Calculated properties

crystal & space group & theory & result \\
\hline
tetragonal NiRh$_4$CuAl$_2$ & P4/mmm, No. 123 & r2SCAN meta-GGA & μ_Ni 1.17 μB; μ_Rh 0.34 μB \\
tetragonal Pu$_2$RuAg & P4/mmm, No. 123 & r2SCAN meta-GGA & μ_Pu 4.98 μB; μ_Ru -0.62 μB; μ_Ag 0.09 μB \\
rhombohedral ScNb$_2$Co$_9$ & R$\bar{3}$m, No. 166 & r2SCAN meta-GGA & μ_Sc -0.34 μB; μ_Nb 0.05 μB \\
tetragonal Ni$_{15}$Zn$_4$Al & P4/mmm, No. 123 & r2SCAN meta-GGA & μ_Al -0.03 μB \\
tetragonal MgNiIr$_4$Ga$_2$ & P4/mmm, No. 123 & r2SCAN meta-GGA & μ_Ni 1.16 μB; μ_Ir 0.24 μB \\
tetragonal Zr$_2$MnIr & P4/mmm, No. 123 & r2SCAN meta-GGA & μ_Zr -0.40 μB; μ_Mn 3.20 μB; μ_Ir 0.32 μB \\
tetragonal FeRh$_5$Ga$_2$ & I4/mmm, No. 139 & r2SCAN meta-GGA & μ_Fe 3.48 μB \\
monoclinic La$_8$CoRh$_2$Cu & P2/m, No. 10 & r2SCAN meta-GGA & μ_Co 0.04 μB \\
Ca2Co2Ni15 & R-3m & r2SCAN meta-GGA & μ_Ca -0.07 μB; μ_Co 2.06 μB \\
tetragonal Mn$_2$CoPt & P4/mmm, No. 123 & r2SCAN meta-GGA & μ_Mn 3.59 μB; μ_Co 1.57 μB; μ_Pt 0.40 μB \\
monoclinic Ag$_3$PuCl$_8$ & C2/m, No. 12 & r²SCAN+rVV10 & μ_Pu 3.90 μB \\
CsTiBr4 & C2/c & r²SCAN+U+rVV10 & μ_Ti 0.88 μB \\
Fe3Rh2 & I4/mmm & r2SCAN meta-GGA & μ_Rh 1.07 μB \\
triclinic C$_{14}$H$_{20}$CuN$_4$O$_{12}$Zn & P$\bar{1}$, No. 2 & r²SCAN+rVV10 & μ_Cu 0.64 μB \\
VSbTe4 & C2/m & r²SCAN+rVV10 & μ_V 1.78 μB; μ_Sb 0.04 μB \\
orthorhombic MnFe$_3$P$_2$ & Pmc2$_1$, No. 26 & r2SCAN meta-GGA & μ_Mn 3.26 μB \\